formula, space group, case, experiment, method, remark, result
Y2Pd5PtSi, Cm, -, -, DFT-PBEsol, doubtful: the cell and its end members may not have kept one structure, "energy of mixing ΔE_mix (reference states: Y2Pt6Si and Y2Pd6Si, both in space group R-3m) -7.507 meV/atom"
Pt2Ag, P21/m, -, -, mBEEF, doubtful: it includes the strain energy of another functional's geometry, heat of formation 0.0 eV per atom
CuAu8, "I4/mmm, No. 139", -, -, DFT-HSE06, -, density of states within about 0.2 eV of the Fermi energy 0.222 states/eV per atom
PbGe3SSe3, Cm, -, -, DFT-PBEsol, -, heat of formation -0.3 eV per atom
Pt2RhY, "P4/mmm, No. 123", "neutral antisite Y on the Pt sublattice (Y_Pt), cell size N_atoms = 32", -, r2SCAN-L, -, density of states within about 0.4 eV of the Fermi energy 0.740 states/eV per atom
Rb2KAs, P63/mmc, "(0001) surface, 10.7 Å film", -, DFT-HSE06, -, calculated Eg 0.5 eV
Rb2TiBr2Cl4, I4/mmm, -, -, vdW-DF, -, bulk modulus B0 14 GPa
Co2ErGe2 (100) surface, "I4/mmm, No. 139", 7.8-Å-thick slab, -, DFT-PBEsol, -, mean nearest-neighbour (NN) spacing 2.412 Å; slab thickness between the outermost nuclei 6.226 Å; smallest interatomic separation 2.261 Å
TaWNb2Co6Al6, I4mm, -, -, MS1, doubtful: it includes the strain energy of another functional's geometry, "energy of mixing ΔE_mix (reference states: TaNbCo3Al3 and WNbCo3Al3, both in space group P4mm) -27.87 meV/atom"
CoBaSi2, "Pmmn, No. 59", "Ca incorporated on the Ba sublattice (Ca_Ba), 1/8 substitution", -, DFT-PBEsol, -, substitutional energy 0.2 eV
YLa2Sb2 (100) surface, "P4/mbm, No. 127", 12.5-Å-thick slab, -, DFT-PBEsol, -, work function φ 3.3 eV
AlIn3N3P (010) surface, "Cm, No. 8", 10.7-Å-thick slab, -, DFT-r2SCAN, -, ionisation energy 4.7 eV
AgInSe2 (silver indium selenide), "Pna21, No. 33", "(010) surface, 17.1-Å-thick slab", -, optB86b-vdW, doubtful: it includes the strain energy of another functional's geometry, surface energy 0.4 J/m^2
ZrNi2Al5, I4/mmm, "(100) surface, 8.0 Å film", -, DFT-HSE06, -, density of states within about 0.2 eV of the Fermi energy 0.335 states/eV per atom
D022 niobium trialuminide, -, "Ge incorporated on the Al sublattice (Ge_Al) (site 2 of 2), 1/27 substitution", -, DFT-HSE06, -, density of states within about 0.4 eV of the Fermi energy 0.105 states/eV per atom
MnAl, -, "(100) film, about 8 Å thick (on the ordered crystal's own axes)", -, DFT-r2SCAN, -, magnetization M 1.5 μ_B/atom
AuNiPdMn, "I-4m2, No. 119", -, -, DFT-r2SCAN, doubtful, density of states within about 0.4 eV of the Fermi energy 0.728 states/eV per atom; maximum local spin moment 4.160 Bohr magnetons
InCuSTe (010) surface, "Cc, No. 9", 8.2-Å-thick slab, -, DFT-HSE06, -, ionisation energy 5.6 eV
Au3Ba2, "R-3m, No. 166", -, -, PET-OMAD-S (machine-learned potential), -, atomic volume 31 Å³ per atom
GaAuCa2, "Amm2, No. 38", -, -, DFT-r2SCAN, -, lattice constant a 4.513 Å; length of lattice vector b 4.171 Å; cell length c 10.95 Å; volumetric mass density 5.586 g cm⁻³; mean nearest-neighbour (NN) spacing 2.879 Å; smallest interatomic separation 2.661 Å
NbBiBa2O6, "R3, No. 146", "neutral native Nb interstitial (Nb_i), cell size N_atoms = 30", -, DFT-r2SCAN, -, maximum local spin moment 0.305 Bohr magnetons
Ta3Ti3WCo5, Imm2, -, -, TASK, -, calculated Eg 0.0 eV
Y2C electride, R-3m, "(10-11) surface, 12.2 Å film", -, DFT-r2SCAN, -, mean nearest-neighbour (NN) spacing 2.418 Å; slab thickness between the outermost nuclei 10.73 Å; smallest interatomic separation 2.344 Å
HfB12 (hafnium dodecaboride), "Fm-3m, No. 225", "C incorporated on the B sublattice (C_B), 8.33% C substitution", -, DFT-r2SCAN, -, lattice constant a 7.327 Å; average distance from the dopant site to its 5 nearest neighbors 1.660 Å; ΔV_atom/V_atom -1.942 %
BiHfMg, -, "(100) film, thickness ≈ 11 Å, indexed as {110} in the underlying tetragonal cell, Hg substituted for the outermost Mg", -, optPBE-vdW, -, calculated Eg 0.0 eV
V (vanadium), "Im-3m, No. 229", "(001) surface, 10.4-Å-thick slab", "V (bcc, Im-3m): mean surface energy 2.5 J/m²", MEAM (force field), -, surface energy 2.7 J/m^2
MoWS2Se2, "P-6m2, No. 187", "vanadium incorporated on the W sublattice (next to 6 S), 1/6 substitution", -, PBE0, -, calculated occupied-unoccupied gap 0.000 eV
Al6Cu3Ru, "P3m1, No. 156", "Si incorporated on the Al sublattice (Si_Al) (site 3 of 6), 1/24 substitution", -, r2SCAN+rVV10, doubtful: it includes the strain energy of another functional's geometry, substitutional energy 0.3 eV
ordered In0.6Al0.4P (010) surface, "Cm, No. 8", 6.1-Å-thick slab, -, r2SCAN+D4, -, E_vac − E_CBM 4.7 eV
BiSn2SbTe5, "Cm, No. 8", -, -, DFT-PBEsol, -, atomic volume 33 Å³ per atom
Mg4CsAs3, "P4/mmm, No. 123", "neutral native Cs interstitial (Cs_i), cell size N_atoms = 32", -, TASK, -, calculated largest energy gap near the Fermi level 2.176 eV; calculated occupied-unoccupied gap 0.000 eV
WNb2CN2 (11-20) surface, "P-6m2, No. 187", 7.3-Å-thick slab, -, DFT-r2SCAN, -, mean nearest-neighbour (NN) spacing 2.118 Å; slab thickness between the outermost nuclei 5.824 Å; smallest interatomic separation 1.985 Å